First-principles data

decomposition of surface-bound CH2N to surface-bound HCN and hydrogen adatom on W(110) / RPBE//rev-vdW-DF2 / activation barrier from the adsorbed reactant 0.45 eV
gas-phase dissociative ionization e⁻ + c-C6H12 → C6H11 (SMILES [CH]1CCCCC1) + H⁺ + 2 e⁻, parent molecule: cyclohexane / r2SCAN-D4//ωB97X-D3(BJ) / thermochemical threshold energy at 0 K 17.54 eV
amorphous multicomponent oxide with In, Ga and Zn cations in a mole ratio of 4:2:3, Zn atom (neighbours O at 1.95, 1.99, 2.01 and 2.19 Å; nearest metal Zn at 2.77 Å; 2.56 Å from the defect) at an O vacancy (charge +2; the missing O was bonded to 2 In, 1 Ga and 1 Zn; nearest metals Ga at 2.0 Å, In at 2.1 Å, In at 2.5 Å, Zn at 2.6 Å and Zn at 3.2 Å) / LAK ΔSCF on r2SCAN geometries (remark: not checked against measurements; a learned potential made the glass; without the cell's charged background, about 0.2 eV higher per unit of positive charge) / core-level Zn 2p binding-energy shift (relative to its element's mean in the defect-free film) 1.03 eV
alpha-quartz SiO2 (space group #154), fluorine-arsenic pair (FO–AsSi), charge +1, spin 1/2, about C1 symmetry, nucleus: O with 1 Si at 1.67 Å and 1 As at 1.71 Å, 1.71 Å from the atom with the most spin / DD-PBE0 on HSE06 geometries (remark: this charge is never the stable one) / isotropic ¹⁷O hyperfine coupling a -28.7 MHz / axial ¹⁷O hyperfine coupling b (A∥ = a + 2b) -29.9 MHz / quadrupole coupling eQVzz/h of ¹⁷O -8.19 MHz / net spin on the atom (in its Voronoi cell) 0.155 electrons
diamond cubic Si, substitutional cobalt dopant (CoSi), charge 0, spin 1/2, about C3v symmetry, nucleus: Si with 1 Co at 2.31 Å and 3 Si at 2.35 Å, 2.31 Å from the atom with the most spin / PBEsol on HSE06 geometries (remark: not fully relaxed; another electronic state than HSE06's; may be spin-contaminated; the isotropic part lacks core polarization) / isotropic ²⁹Si hyperfine coupling a -57.6 MHz / axial ²⁹Si hyperfine coupling b (A∥ = a + 2b) -16.0 MHz
surface reaction SiCl2N(CH3)2_ads → N(CH3)2_ads + SiCl2_ads at the Ni/Si-terminated (111) surface of NiSi / optB88-vdW//rev-vdW-DF2 (remark: not checked against measurements) / reaction energy (each species adsorbed separately) 0.04 eV
second intermediate in the aqueous cleavage of the Ti-O bond of Ti(OH)2F-OTi(OH)3 (a cluster model of TiO2) by H2O2 (keeping its O-O bond), 3 further explicit waters, etchant at 1 mol/L, a path on which the metal first binds the new group; at this point: with the bond whole and a new group other than water on the metal / ωB97M-V/SMD//B3LYP-D4 / Ti-O Wiberg bond order (bond to the leaving group) 1.04 / intrinsic atomic orbital charge on the central Ti 1.55 e / intrinsic atomic orbital charge on the leaving O -0.75 e
LuAuAl (space group P-62m), r2SCAN structure / LAK + Boltzmann transport with a constant mean free path (remark: the same calculation in r2SCAN missed its lab check; so anisotropic that a polycrystal's value can lie far from the mean) / ordinary weak-field Hall coefficient at 295 K (negative if electron-like) (field along a) 1.83 ×10⁻¹⁰ m³/C / ordinary weak-field Hall coefficient at 295 K (negative if electron-like) (field along c) 9.14 ×10⁻¹⁰ m³/C / ordinary weak-field Hall coefficient at 295 K (negative if electron-like) (averaged over directions) 4.27 ×10⁻¹⁰ m³/C
aqueous cleavage of the Ge-H bond of GeH(GeH3)2-H (a cluster model of germanium) by OH⁻ with N(CH3)4⁺, 3 additional explicit water molecules, 1 M preassociated etchant, direct pathway without adduct formation / r2SCAN-D4/SMD//B3LYP-D4 (remark: this method missed its lab check; the change with temperature is unreliable; rough, as its top isn't a saddle; ωB97M-V's barriers for Ge and SiGe are far above those from measured etch rates) / log10 of the Eyring rate per bond in s⁻¹ (80 °C, 1 mol/L of preassociated etchant) -5.7
Sc(NH2)2(g) dissociating to Sc(NH2)(g) and NH2(g) / CCSD(T)//ωB97X-D3(BJ) (remark: not checked against measurements; spin-contaminated) / bond dissociation energy at 0 K 3.85 eV
gas-phase reaction WF4Cl2 → WF3Cl2 + F / r2SCAN-D4//PBE0-D3(BJ) / bond dissociation enthalpy at 298 K 459.7 kJ/mol
anatase (TiO2)_8 containing 1 substitutional Sn at Ti positions, (001) film at +2% biaxial strain, space group P2, the ideal anatase cell's axes a ≤ b / PBEsol on r2SCAN+rVV10 geometries (remark: this method missed its lab check) / optical permittivity along a 6.41 / optical permittivity along b 6.41 / optical permittivity along c 6.07
added Al atom in a-Ta36Si14N50, relaxed from the largest voids, site-averaged / RPBE on r2SCAN geometries (remark: the same calculation in r2SCAN missed its lab check; a learned potential made the glass; the glass settled further at some sites; single hops understate the barrier to diffusion) / barrier of the easiest single hop 1.34 eV / solution energy at the easiest hop's saddle (against bulk Al) 1.05 eV
Ir(acac)3 adsorbed on Ir(111), acac: acetylacetonate / r2SCAN+rVV10//rev-vdW-DF2 (remark: the same calculation in rev-vdW-DF2 missed its lab check) / adsorption energy (negative if bound) -3.06 eV / formation energy (against Ir(s), CH4(g), H2O(g) and H2(g)) 16.26 eV
trigonal LiNbO3, substitutional cerium impurity at the lithium site (CeLi), each chemical potential set to the energy per atom of the pure element / rev-vdW-DF2 with HSE06 band edges (remark: not checked against measurements) / formation energy with Fermi level in mid gap -4.34 eV / most stable charge with Fermi level in mid gap 3 e
Al7BN8 (space group #8), substitutional indium impurity at the boron site (InB), ordered alloy, chemical potentials referenced to the elemental phases / rev-vdW-DF2 with HSE06 band edges (remark: not converged with the cell's size; not checked against measurements) / formation energy with Fermi level in mid gap 1.00 eV / most stable charge with Fermi level in mid gap 0.00 e